DFT results

[r2SCAN] rhombohedral Sc4Pd2CuGa(11-20) surface [R-3m, no. 166], top layer Sc4Pd2CuGa, then Sc4Pd2CuGa: outer atoms move out from slab middle (Ga) = 0.11 Å, outer atoms move out from slab middle (Sc) = 0.04 Å, outer atoms move out from slab middle (Pd) = -0.29 Å, outer atoms move out from slab middle (Cu) = -0.25 Å
[r2SCAN with HSE06 band edges] tetragonal ZnIn2SnP4 [I-42m, no. 121], Sn antisite on the In site, in the growth regime where the defect forms most readily: formation energy with Fermi level in mid gap = -0.03 eV
[r2SCAN+rVV10 with HSE06 band edges] PdSe2 [P21/c], interstitial H (remark: further charges may be stable): transition level above valence band (+1/-1) = 0.66 eV, transition level below conduction band (+1/-1) = 0.38 eV
[r2SCAN] orthorhombic SrGd2O4(001) surface [Pnma, no. 62], top layer O, then O and Sr: surface energy = 0.94 J/m2
[HSE06] alpha-quartz silicon dioxide [P3221, no. 154], interstitial Cu paired with an Al dopant on a Si site: binding energy (positive if they attract) (Al_Si(-1) + Cu_i(+2) → Al_Si–Cu_i(+1)) = 2.72 eV, binding energy (positive if they attract) (Al_Si(-1) + Cu_i(+1) → Al_Si–Cu_i(0)) = 1.46 eV
[r2SCAN+rVV10] hexagonal EuAuSb(0001) surface [P63/mmc, no. 194], top layer half a plane of Eu, then AuSb: work function = 1.94 eV
[r2SCAN] BaMg2F6 [P4/mmm], (112) surface, ending in Mg over 2 F: filled surface states above valence top = 0.74 eV, empty surface states below conduction bottom = 0.41 eV, tensile surface stress averaged over directions = -0.6 N/m
[HSE06] Gd2Mo3O12 [P-421m], (001) surface, ending in O over Mo, from the bulk band edges: ionization potential = 9.90 eV
[r2SCAN] trigonal MgZn2N2(0001) surface [P-3m1, no. 164], top layer Zn, then N, from the bulk band edges: electron affinity = 3.01 eV
[r2SCAN+rVV10 with HSE06 band edges] BiScS3 [P21/m], Zr on Sc's site, in the growth that favours it most: formation energy with Fermi level at valence band top (charge +1) = -1.09 eV, formation energy with Fermi level at valence band top (charge 0) = 0.70 eV
[r2SCAN+rVV10] monoclinic Hg2ZnSe3 [Cc, no. 9]: nearest neighbours (Zn–Se) = 2.44 Å, nearest neighbours (Hg–Se) = 2.65 Å
[HSE06] monoclinic Ca2AlTaO6(001) surface [P21/c, no. 14], top layer Ca2O2, then 2 O, from the bulk band edges: ionization potential = 5.55 eV